Simulation summary

| compound | symmetry | system | method | result |
|---|---|---|---|---|
| Zr2Ni2Sn | Cmmm | biaxially strained by +1.5% in the (010) plane | GGA-PBEsol | density of states within about 0.2 eV of the Fermi level 0.667 states/eV per atom; energy relative to the unstrained cell 5.531 meV/atom; mean in-plane stress, positive in tension 3.319 GPa |
| MgC2 | P6/mmm | keeping the MgB2 lattice | LDA | density of states within about 0.2 eV of the Fermi level 0.432 states/eV per atom; mean Fermi velocity 7.416 10⁵ m/s |
| TiZnGa2 | P4/mmm | - | MS2 | density of states within about 0.2 eV of the Fermi level 0.272 states/eV per atom; mean Fermi velocity 7.067 10⁵ m/s |
| TiNbCr4 | F-43m | - | GGA-PBEsol | density of states within about 0.2 eV of the Fermi level 0.666 states/eV per atom |